HSE06 run on (100) CoPtNi₂ surface [I-4m2, tetragonal], 3.6 Å thin film (remark: doubtful: it includes the strain energy of another functional's geometry) finished: surface energy σ = 1.8 J/m²
HSE06 run on (110) WCu₄Al₃ surface [P4/mmm, tetragonal], 5.8 Å thin film (remark: doubtful: it includes the strain energy of another functional's geometry) finished: surface energy σ = 1.4 J/m²
HSE06 run on (11-20) TiMoC surface [R3m, rhombohedral], 6.0 Å thin film (remark: doubtful: it includes the strain energy of another functional's geometry) finished: surface energy σ = 3.3 J/m²
HISS run on (001) TiNb₁₀ surface [C2/m, monoclinic], 6.2 Å thin film (remark: doubtful: it includes the strain energy of another functional's geometry) finished: surface energy σ = 2.7 J/m²